Simulation summary

zinc blende beryllium telluride
functional: PBEsol
D_calc: 5.133 g/cc
nearest-neighbor distance averaged over all atoms: 2.430 Å
lattice constant a: 5.612 Å
Be-site bond length averaged over the 4 nearest neighbours: 2.430 Å
measured: density 5.09 g/cm³ (zincblende, calculated density), a = 5.63 Å (zincblende)

Ca₆As₂PI₃ (space group C2/m)
functional: PBEsol
D_calc: 3.765 g/cc
nearest-neighbor distance averaged over all atoms: 2.966 Å
lattice constant a: 7.457 Å
unit-cell parameter b: 12.92 Å
c-axis length: 7.754 Å
lattice parameter β (conventional cell): 108.7 degrees